Calculated properties

transition-state theory on rev-vdW-DF2 on r²SCAN+rVV10 geometries predicts that one Ne atom in glassy SiO2 of low density (remark: not checked against measurements; the glass is a bond-switching model; may be far too high, as there is hardly a barrier; uncertain by an order of magnitude or more; a real film may be far more permeable; in some cells the barrier is only a lower bound for its path, or a lower path may be missing, or the top is approximate, as no saddle converged) has a lg P at 25 °C (permeability P in mol/(m·s·Pa), dilute permeant, median over 5 cells) of -12.0, a lg P at 200 °C (permeability P in mol/(m·s·Pa), dilute permeant, median over 5 cells) of -12.2, a lg P at 400 °C (permeability P in mol/(m·s·Pa), dilute permeant, median over 5 cells) of -12.2 and a lg P at 900 °C (permeability P in mol/(m·s·Pa), dilute permeant, median over 5 cells) of -12.3.